MnC2N2SeS (space group Cm, #8); HSE06 (remark: not the ground state); maximum spin magnetic moment on a single atom 4.249 μB